r²SCAN+rVV10 run on cubic LaRh2(110)/orthorhombic CaTiO3(100) stack (remark: this method failed a lab check: work of separation) finished: work of separation = 1.78 J/m²
r²SCAN+rVV10 run on P63/mmc Cr2AlC(0001) on I-42m Cu2ZnGeSe4(103) (remark: this method failed a lab check: work of separation) finished: work of separation = 2.89 J/m²
r²SCAN+rVV10 run on hexagonal Cr2AlC(0001)/tetragonal TaO2(100) stack finished: work of separation = 2.86 J/m², shortest distance across = 1.96 Å, contact potential = 0.35 eV
r²SCAN+rVV10 run on Fm-3m SrO(100) on Fm-3m Be2C(111) finished: work of separation = 1.01 J/m², shortest distance across = 1.63 Å, interface dipole = -2.69 eV
r²SCAN+rVV10 run on tetragonal PrOBr(001)/C-type Lu2O3(110) stack finished: work of separation = 0.32 J/m², shortest distance across = 3.05 Å, interface dipole = -0.06 eV
r²SCAN+rVV10 run on tetragonal BaNb7O9(001)/rhombohedral Sb(01-15) stack finished: work of separation = 0.61 J/m², shortest distance across = 2.82 Å, contact potential = -1.02 eV
r²SCAN+rVV10 run on cubic AuZn(100)/β-W(100) stack finished: work of separation = 4.10 J/m², shortest distance across = 2.62 Å, contact potential = -0.05 eV
r²SCAN+rVV10 run on orthorhombic Ca2SiO4(100)/monoclinic ZnV2O6(001) stack finished: work of separation = 1.31 J/m², shortest distance across = 1.82 Å, interface dipole = -2.32 eV
r²SCAN+rVV10 run on hexagonal Pt2B(0001)/α-W(111) stack finished: work of separation = 4.41 J/m², shortest distance across = 2.53 Å, contact potential = 1.17 eV
r²SCAN+rVV10 run on trigonal PtSe2(0001)/monoclinic PbTi3O7(001) stack (remark: this method failed a lab check: work of separation) finished: work of separation = 0.55 J/m²
r²SCAN+rVV10 run on orthorhombic GeS(001)/monoclinic Mg3P2O8(011) stack finished: work of separation = 0.19 J/m², shortest distance across = 2.75 Å, interface dipole = -0.16 eV
r²SCAN+rVV10 run on Al3Sc(111)/LaOCl(001) (remark: this method failed a lab check: a work of adhesion's change between two substrates) finished: work of separation = 0.33 J/m², work of adhesion (at most twice the metal's surface energy) = 0.33 J/m², contact angle = 142 degrees
r²SCAN+rVV10 run on Zr(0001) on Sc2O3(110) (bixbyite structure) (remark: this method failed a lab check: a work of adhesion's change between two substrates) finished: work of separation = 1.84 J/m², work of adhesion (at most twice the metal's surface energy) = 1.84 J/m², contact angle = 93 degrees
r²SCAN+rVV10 run on rhombohedral PdCoO2(01-15)/hexagonal Tc(0001) stack finished: work of separation = 3.25 J/m², shortest distance across = 2.22 Å, contact potential = -0.55 eV
r²SCAN+rVV10 run on anti-ThCr2Si2-type Gd2BiO2(103)/hexagonal MoC(10-10) stack finished: work of separation = 1.66 J/m², shortest distance across = 1.45 Å, contact potential = -1.45 eV
r²SCAN+rVV10 run on X1-La2SiO5(100)/orthorhombic SrGd2O4(001) stack finished: work of separation = 1.11 J/m², shortest distance across = 2.27 Å, interface dipole = -1.04 eV
r²SCAN+rVV10 run on L12 VIr3(110)/trigonal Ni2In3(01-11) stack finished: work of separation = 3.59 J/m², shortest distance across = 2.44 Å, contact potential = 0.43 eV
r²SCAN+rVV10 run on hexagonal Zr(0001)/trigonal Li2CeN2(0001) stack (remark: this method failed a lab check: work of separation) finished: work of separation = 1.35 J/m²
r²SCAN+rVV10 run on Cu(001)/PtSi(011) finished: work of separation = 2.83 J/m², work of adhesion (at most twice the metal's surface energy) = 2.83 J/m², contact angle = 66 degrees, spacing = 1.60 Å
r²SCAN+rVV10 run on Re(0001) on SrMoO3(110) (cubic perovskite structure) finished: work of separation = 2.46 J/m², work of adhesion (at most twice the metal's surface energy) = 2.46 J/m², contact angle = 103 degrees, spacing = 1.37 Å
r²SCAN+rVV10 run on monoclinic Li3TaO4(001)/cubic NbRuSb(100) stack finished: work of separation = 1.11 J/m², shortest distance across = 2.06 Å, interface dipole = 0.17 eV
r²SCAN+rVV10 run on cubic GaN(110)/half-Heusler LiZnP(110) stack finished: work of separation = 1.10 J/m², shortest distance across = 1.96 Å, interface dipole = 0.50 eV
r²SCAN+rVV10 run on monoclinic Li3TaO4(001)/rhombohedral LaCuO2(01-12) stack finished: work of separation = 1.15 J/m², shortest distance across = 1.97 Å, interface dipole = 1.09 eV
r²SCAN+rVV10 run on P3121 Se(10-10) on Pmn21 Cu2CdGeS4(110) finished: work of separation = 0.27 J/m², shortest distance across = 2.80 Å, interface dipole = -0.45 eV